When the (0 0 1) face of silicon-II (film thickness 22.4 Å) is calculated with revPBE (remark: doubtful: it includes the strain energy of another functional's geometry), the surface energy γ is 0.95 J/m². As measured, Si (Fd-3m) has a surface energy of 1.23 J/m² ({111} implied).
When the (11-20) face of Co3Ge2 [P-6m2] (film thickness 3.9 Å) is calculated with SevenNet-l3i5 (machine-learned potential), the surface energy γ is 1.36 J/m².
We ran optB86b-vdW on the (0 0 1) face of B20 cobalt monosilicide (film thickness 11.1 Å) (remark: doubtful: it includes the strain energy of another functional's geometry) and found that its surface energy γ is 2.28 J/m².
We ran GGA-PBEsol on the (0 1 0) face of Si2CGe [Cm] (film thickness 3.5 Å) and found that its surface energy γ is 0.67 J/m².
We ran GGA-PBEsol on the (1 0 0) face of Ni2MnGa [I4/mmm] (film thickness 5.6 Å) and found that its surface energy γ is 2.10 J/m².
We ran GGA-PBE on the (11-20) surface of WC-type NbN [P-6m2] (7.4 Å film) and found that its surface energy γ is 2.84 J/m².
We ran PET-OMat-S (machine-learned potential) on the (11-20) face of Cu2SnBi [P-6m2] (film thickness 6.4 Å) and found that its surface energy γ is 0.66 J/m².
When the (10-10) surface of wurtzite ZnO [P63mc] (5.7 Å film) is calculated with MACE-MPA-0 (machine-learned potential), the surface energy γ is 0.81 J/m².